compound  theory  remark  breaking Cu-Cl bond distance at the TS [Å]  Al···Cl distance in the TS geometry (bond making) [Å]  TS imaginary mode frequency with a frozen slab (absolute value) [cm^-1]  Q_ads^TS (Bader, net) [e]  ZPE correction to the forward barrier [eV]
the reaction Al(CH3)2* + CuCl* → Al(CH3)2Cl* + Cu* on Al/Cu-terminated θ-CuAl2(101)  rev-vdW-DF2  the saddle is only one stage's, and another may be higher; DFT didn't follow the whole path  2.88  2.55  41  -1.07  0.01